Computed values

Compound & Space group & Case & Functional & Remark & Result \\
\hline
monoclinic InGaZnO$_4$ (IGZO) & P2/m, No. 10 & $\mathrm{Li_{Zn}}$–$\mathrm{Mg_{Zn}}$, Ga and Zn ordered in rows, charge +1, spin 1, about Cs symmetry, nucleus: Mg with 5 O at 1.97 to 2.17 Å, part of the defect, 4.11 Å from the atom with the most spin & DD-PBE0 on HSE06 geometries & - & e²qQ/h for ²⁵Mg -2.24 MHz; spin density integrated over the atom's Voronoi cell 0.000 electrons \\
Au & Fm-3m & P on Au's site at the intrinsic stacking fault on (111) & r2SCAN (VASP) & - & ΔV$_{rel}$ at a site remote from the fault plane 1.7 Å^3 \\
α-In$_2$Se$_3$-type GaInSeTe$_2$ monolayer, atomic planes Te/Ga/Se/In/Te from bottom to top & - & geometry optimized from a polar guess, CN 4 metal at the bottom and CN 6 metal at the top & r2SCAN+rVV10 & not checked against measurements & calculated band gap E$_g$ 0.72 eV \\
cubic KTaO$_3$ (potassium tantalum oxide) & Pm-3m, No. 221 & cubic perovskite structure, relaxed shear deformation along [110] on (001) & r2SCAN & past the first instability in r2SCAN & length of the most stretched K–O bond at 7% shear strain 2.894 Å; length of the most stretched K–O bond at 10.5% shear strain 2.931 Å; length of the most stretched K–O bond at 14% shear strain 2.970 Å; length of the most stretched K–O bond at 17.5% shear strain 3.010 Å; length of the most stretched K–O bond at 21% shear strain 3.052 Å; length of the most stretched K–O bond at 24.5% shear strain 3.095 Å \\
pristine (10-10) facet of Ru & - & ordered monolayer of the carboxylic acid C13H26O2 (R-COOH → RCOO* + ½ H2, R = dodecyl), 2-molecule cell, 3.49 molecules/nm² & rev-vdW-DF2 & this kind of calculation missed its lab check; such tilts were far too large & average tail tilt angle from the surface normal 52.5 degrees \\
H$_3$PO$_4$-induced splitting of Hf(OH)$_2$F-OHf(OH)$_3$ (HfO$_2$ model cluster) at its Hf–O bond under aqueous conditions & - & pathway with the entering group first bound to the metal, at 1 M etchant with 3 more explicit waters & ωB97M-V/C-PCM//B3LYP-D4 & this method missed its lab check; the metal has fewer neighbors than in many solids, so may react far more easily than its film; the metal may hold too few waters; ωB97M-V's barriers on metals are below measured ones; forms with a further bridge, which can be much lower, were left out & free energy of activation ΔG$_{act}$ (25 °C, max. rise from reactants or any prior minimum) 72.7 kJ/mol; log10 k (Eyring, per bond, k in s⁻¹, 25 °C, 1 M etchant) 0.0 \\
intermediate of the gas-phase silylation Hf(N(CH3)2)4 + SiHCl3 → Hf(N(CH3)2)3(SiCl3) + HN(CH3)2 & - & singlet, whose only reacting bonds are the old Hf-N and the new H-N, off the path & PBE0-D3(BJ)//ωB97X-D3(BJ) & not checked against measurements & relative enthalpy ΔH at 298 K (isolated reactants taken as zero) -29.2 kJ/mol \\
cubic Dy$_2$O$_3$ & - & platinum on the dysprosium site, 24d Wyckoff site, 6 O neighbors at an average of 2.28 Å, most favourable growth conditions, Δμ_Pt = 0 eV and Δμ_Dy = -7.46 eV relative to the elemental phases & r2SCAN with HSE06 band edges & the guest's 4f shell is frozen; not checked against measurements & formation energy in the +3 charge state with the Fermi level at the valence band maximum -1.85 eV; formation energy in the +2 charge state with the Fermi level at the valence band maximum -1.42 eV; formation energy in the +1 charge state with the Fermi level at the valence band maximum -0.21 eV; formation energy in the 0 charge state with the Fermi level at the valence band maximum 2.38 eV; formation energy in the -1 charge state with the Fermi level at the valence band maximum 5.00 eV; formation energy in the -2 charge state with the Fermi level at the valence band maximum 8.92 eV \\
gas-phase reaction Mo(MeCp)(CO)(NO) + SiF(OH)(OSiH3)2 → MoH(OSiF(OSiH3)2)(MeCp)(CO)(NO) & - & second reactant: a molecular model of a silanol beside a fluoride; surface modeled: silica & transition-state theory with Eckart tunneling on r2SCAN-D4//ωB97X-D3(BJ) & not checked against measurements; overstated, as the saddle lies below the reactants & log10 of the high-pressure-limit rate constant (cm³ molecule⁻¹ s⁻¹) at 100 °C -10.9; log10 of the high-pressure-limit rate constant (cm³ molecule⁻¹ s⁻¹) at 200 °C -12.3; log10 of the high-pressure-limit rate constant (cm³ molecule⁻¹ s⁻¹) at 300 °C -13.2; log10 of the high-pressure-limit rate constant (cm³ molecule⁻¹ s⁻¹) at 400 °C -13.9 \\
hexagonal gallium(III) nitride & - & $\mathrm{As_{N}}$–$\mathrm{Mn_{Ga}}$, charge +1, spin 3/2, about Cs symmetry, nucleus: Ga with 4 N at 1.93 to 1.95 Å, 3.29 Å from the atom with the most spin, mean of 2 alike & PBEsol on HSE06 geometries & the sign means little, as η is near 1 & ⁶⁹Ga quadrupolar coupling constant C$_Q$ 6.24 MHz \\
Si–N bond cleavage by aqueous OH⁻ in the silicon nitride cluster model Si(NH$_2$)$_3$-NH$_2$ & - & 2 added explicit waters, c(etchant) = 1 mol/L, along the associative path & B3LYP-D4/C-PCM & this method missed its lab check; ωB97M-V's Si-N barriers are far below those from measured etch rates & Gibbs free energy increase at 25 °C between the two points that define the ωB97M-V barrier 82.2 kJ/mol \\
rutile (titania) & - & $\mathrm{Hg_{Ti}}$, total magnetic moment 1 μB for q = -1 and 0 μB for q = -2 & HSE06 & one charge is never the lowest (negative U); depends on the cell's size; such values missed their lab check & full width at half maximum of the emission band at 0 K for electron capture at charge -1 0.49 eV \\
interstitial C near the interface of SiO2 on the polar faces of 4H-SiC & - & 4.5 Å into the amorphous SiO2 from interface 2, the C face, (000-1), of 4H-SiC against SiO2, bonded to 1 O + 1 Si at charge +2, bonded to 1 O + 2 Si at charge -2 & TASK & one site in one model; includes a wider rearrangement of the stack; not converged with the cell's size; the same calculation in HSE06 missed its lab check & effective Hubbard correlation energy U of the defect at charge +1 0.35 eV \\
polar orthorhombic (Pca21) Hf0.5Zr0.5O2 with Er on 6.25% of the cation sites and compensating vacancies on 1.56% of the O sites & - & (001) film at 0% biaxial strain, one quasi-random Hf15Zr15Er2O63 cell, uniform polarization reversal through the tetragonal structure & HSE06 on r2SCAN+rVV10 geometries & 4f levels left out & calculated band gap E$_g$ (at the transition state) 5.37 eV \\
chlorinated alpha-Al$_2$O$_3$ (0001) with 5.1 terminal Cl per nm² plus 5.1 bridging OH per nm² & - & surface Al atom (bonded to 3 O and Cl, and to N of the adsorbate; 1.9 Å below the adsorbate-free surface's top heavy atom) beside the adsorbed product of the step O-H* + SiH2(NEt2)2 → O-SiH2(NEt2)* + HNEt2, at a coverage of 0.73/nm² & HSE06 ΔSCF on r2SCAN+rVV10 geometries & its lab check passed, but had no case like this; the product may have lower forms & Al 2p3/2 binding energy shift relative to the substrate peak -0.27 eV \\
cubic boron arsenide & F-43m, No. 216 & $\mathrm{Zn_{i}}$, q = +2 & HSE06 (partly with r2SCAN force constants) + T-matrix & not checked against measurements & first (lowest) phonon-scattering resonance frequency, from phase shifts, whether sharp or broad 4.1 THz \\
oxygen vacancy with incorporated nitrogen near the interface of amorphous SiO$_2$ on amorphous InGaZnO$_4$, model 2 & - & a-SiO$_2$ side of interface 2, d = 0.5 Å & r2SCAN & one site in one model; includes a wider rearrangement of the stack; the same calculation in HSE06 missed its lab check & thermodynamic charge-state transition energy (+3/+2) measured from the valence band top of amorphous InGaZnO$_4$ 0.30 eV; thermodynamic charge-state transition energy (+2/0) measured from the valence band top of amorphous InGaZnO$_4$ 0.91 eV \\
orthorhombic IrSi (iridium monosilicide) & Pnma, No. 62 & vanadium diffusion by exchange with a vacancy, Ir sublattice, paired with V_Ir, lattice parameters b < a < c & PBEsol on r2SCAN geometries & not checked against measurements; an upper bound; activation energies built on it missed their lab check & migration barrier within the (011) plane 3.16 eV; upper limit on the migration energy for diffusion in all three dimensions 3.23 eV; highest transition-state energy among the impurity hops, referenced to the ground-state impurity–vacancy complex 3.06 eV \\
the gas-phase dissociative ionization e⁻ + MnCp2 → MnCp + Cp⁺ + 2 e⁻ & - & - & CCSD(T)//ωB97X-D3(BJ) & not checked against measurements; a large triples correction; a ground state's spin is unsure & 0 K thermochemical limit for the reaction 11.43 eV \\
amorphous gallium-zinc oxide (5:1 Ga:Zn) & - & Zn atom (bonded to 5 O; 3.37 Å from the defect) at interstitial H (charge -1; as H on metal; nearest metals Ga at 1.6 Å, Ga at 2.7 Å, Ga at 3.2 Å, Ga at 3.2 Å and Zn at 3.4 Å) & HSE06 on r2SCAN geometries & such values missed their lab check; a learned potential made the glass; usually not the lowest form at this charge; includes a lasting rearrangement of the glass & electric quadrupole interaction constant C_Q(⁶⁷Zn) 19.7 MHz \\
hydroxylated monoclinic ZrO2(-111), with 4.5 bridging OH per nm² & - & reaction O-Ti(NMe2)3* + H2O → O-Ti(NMe2)2(OH)* + HNMe2 (co-reactant's ligand exchange; following O-H* + Ti(NMe2)4 → O-Ti(NMe2)3* + HNMe2; the grafted Ti is bonded to two O of the surface), 1.33 nm² cell & transition-state theory on RPBE//r2SCAN+rVV10 & r2SCAN+rVV10 missed its lab check on barriers; a higher saddle may lie on the way; a lower path may exist; the barrier may be largely the molecule's release from another site & lg(r/s⁻¹) per vacant site for reaction from the gas phase at 200 °C and 1 Torr -7.4; lg(r/s⁻¹) per vacant site for reaction from the gas phase at 300 °C and 1 Torr -5.8; lg(r/s⁻¹) per vacant site for reaction from the gas phase at 400 °C and 1 Torr -4.7; log_10 k(100 °C) for barrier crossing by the adsorbed reactant (k in s⁻¹) -4.2; log_10 k(200 °C) for barrier crossing by the adsorbed reactant (k in s⁻¹) -0.7; log_10 k(300 °C) for barrier crossing by the adsorbed reactant (k in s⁻¹) 1.6 \\
c-boron nitride & - & $\mathrm{Si_{B}}$, total magnetic moment 1 μB for q = 0 and 0 μB for q = -1 & HISS & one charge is never the lowest (negative U); from an extrapolated curve; such values missed their lab check & Franck–Condon relaxation energy in charge state -1 after a vertical transition from charge state 0 2.13 eV; Huang-Rhys parameter for charge state -1, from the relaxed geometry of charge state 0 22 \\
amorphous indium-zinc oxide (1:5 In:Zn) & - & Zn atom (bonded to 3 O; to 4 O without the defect; 2.08 Å from the defect) at an O vacancy (charge 0; the missing O was bonded to 1 In and 3 Zn; nearest metals Zn at 1.7 Å, In at 1.8 Å, Zn at 2.1 Å, Zn at 2.2 Å and Zn at 3.2 Å) & HSE06 on r2SCAN geometries & such values missed their lab check; a learned potential made the glass; includes a lasting rearrangement of the glass; the sign means little, as η is near 1 & electric quadrupole interaction constant C_Q(⁶⁷Zn) 21.3 MHz \\
adsorbed CH$_3$ on Rh(111) with preadsorbed PF$_3$ at 3.0 per nm² & - & in-plane cell area 1.01 nm² & RPBE//rev-vdW-DF2 & the same calculation in rev-vdW-DF2 missed its lab check on clean surfaces & surface binding energy of the adsorbate, E$_b$ (negative if bound) -1.33 eV; weakening of adsorption relative to the clean surface (positive if weaker) 0.09 eV \\